DFT results

Formula & Space group & System & Functional & Remark & Result \\
\hline
orthorhombic Sc3Pd intermetallic & Cmcm & - & r2SCAN meta-GGA & - & mean atomic volume 21.8 A^3/atom \\
BaYAs & I4/mmm & - & r2SCAN meta-GGA & - & mean atomic volume 31.3 A^3/atom \\
KLaI4 & P4/mmm & - & BEEF-vdW & - & θD from elastic constants 120.6 K \\
tetragonal sodium molybdenum indium fluoride (NaMoIn2F6) & I4/mmm & - & HSE06 hybrid DFT & - & mean atomic volume 16.4 A^3/atom \\
monoclinic hafnium titanium platinum selenide (HfTi2PtSe8) & P2/m & strained +3.6% in shear between [100] and [010] & rev-vdW-DF2 & - & density of states within about 0.4 eV of the Fermi energy 0.364 states/eV per atom; E(ε) − E(0) 3.274 meV per atom; shear stress 1.282 GPa \\
tetragonal lutetium zinc nitride (Lu3ZnN) & P4/mmm & - & DFT (PBEsol) & - & mass per unit volume 10.82 g/cm³; average nearest-neighbor distance 2.466 angstrom; a-axis length 3.373 angstrom; c-axis lattice parameter 8.153 angstrom; avg. 1NN shell distance (Lu site) 2.366 angstrom \\
trigonal SrTlO6Br & P312 & at the lattice parameters of SrTlO6I & DFT (PBEsol) & - & compression modulus 63 GPa \\
orthorhombic SiClF3 & Cmc21 & at 4 GPa & HSE06+BSE & - & EB of the lowest-lying direct exciton 2.098 eV; lowest bright exciton energy 6.115 eV; RI at 589 nm (incl. excitons) 1.553 \\
tetragonal GaBSi4P2 & I-4 & - & LAK & doubtful: it includes the strain energy of another functional's geometry & ΔHf -0.04 eV atom⁻¹ \\
tetragonal Hf2AuNiCu2In2 & P-4m2 & - & HSE06 hybrid DFT & - & density of states within about 0.2 eV of the Fermi energy 0.182 states/eV per atom \\
hexagonal platinum silicide (Pt2Si3) & P63/mmc & at 4 GPa & r2SCAN meta-GGA & - & density of states within about 0.2 eV of the Fermi energy 0.242 states/eV per atom \\
tetragonal ordered Cd0.5Zn0.5Te & P-4m2 & - & AM05 & - & harmonic average of the effective mass of holes over crystal directions 0.170 mₑ \\
orthorhombic Li2Si3O7 & Pbcm & uniaxial strain ∥ [100]: -0.8% & DD-r²SCANH & - & calculated bandgap 9.84 eV \\
monoclinic Al5GaPN2Sb3 & Cm & - & SevenNet-0 (machine-learned potential) & - & mean atomic volume 20.3 A^3/atom \\
orthorhombic ordered Cd0.5Zn0.5GeO2 & Cmmm & - & DFT-LDA & - & ΔHf -1.32 eV atom⁻¹ \\
trigonal ordered Mg0.25Zn0.75S0.75Te0.25 & P3m1 & strained +4.5% in shear between [0001] and [1-100] & DFT-LDA & - & calculated minimum direct energy gap 0.387 eV \\
rhombohedral Co3Sn4 intermetallic & R-3m & - & SevenNet-l3i5 (machine-learned potential) & without LO-TO splitting & highest-frequency Γ mode without LO–TO splitting 142 cm-1 \\
MgCoNi2B & P4/mmm & - & DFT-LDA & doubtful: the average over energy may be far from the value at the Fermi level itself, and can even change the other way & density of states within about 0.2 eV of the Fermi energy 0.361 states/eV per atom \\
tetragonal tin antimonide (Sn3Sb) & I-42d & - & rVV10 & - & calculated bandgap 0.00 eV \\
cubic molybdenum indium fluoride (MoInF6) & Fm-3m & - & DFT (PBEsol) & - & net magnetic moment μ 0.38 Bohr magnetons per atom \\
monoclinic cadmium niobium oxide (Cd2Nb2O7) & C2/m & - & MACE-MPA-0 (machine-learned potential) & - & compression modulus 71 GPa \\
Ni6In2Sn4BiSb & P1 & - & r2SCAN meta-GGA & - & mean atomic volume 18.1 A^3/atom \\
orthorhombic Pd3Au3In2 intermetallic & Pmmm & uniaxial strain ∥ [001]: -1% & MACE-MPA-0 (machine-learned potential) & - & E(ε) − E(0) 0.331 meV per atom; uniaxial stress (tension positive) -0.593 GPa \\
monoclinic ordered Ge0.75Si0.25 & C2/m & uniaxial strain ∥ [100]: +0.5% & r2SCAN meta-GGA & - & harmonic average of the effective mass of holes over crystal directions 0.109 mₑ \\
hexagonal Hf6PdGa2 intermetallic & P-62m & - & r2SCAN meta-GGA & - & ΔHf -0.45 eV atom⁻¹ \\
rhombohedral bismuth tin antimonide (Bi2Sn3Sb6) & R3m & at 1 GPa & PET-MAD-S 1.6 (machine-learned potential) & - & mean atomic volume 30.4 A^3/atom \\
Sr5CaCd4 & P4/mmm & - & vdW-DF-cx & - & density of states within about 0.2 eV of the Fermi energy 0.779 states/eV per atom \\
monoclinic Si4H8N2S2 & C2/c & (100) plane strained biaxially by -3%, remaining dimensions unchanged & DFT-LDA & doubtful & harmonic average of the effective mass of holes over crystal directions 3.981 mₑ \\
Mo3GeSi5 & I4mm & +2% biaxial strain in the (110) plane & r2SCAN meta-GGA & - & mean atomic volume 14.1 A^3/atom \\
trigonal Fe2Al intermetallic & P-3m1 & - & DFT-LDA & - & compression modulus 184 GPa \\
Cu2GaInO4 & P-3m1 & - & DFT (PBEsol) & doubtful & low-frequency dielectric constant 10.1 \\
Cu7Ag & P-6m2 & +1.5% biaxial strain in the (10-10) plane, other dimensions held & EAM (force field) & - & E(ε) − E(0) 4.980 meV per atom; direction-averaged in-plane stress σip (positive for tension) 4.067 GPa \\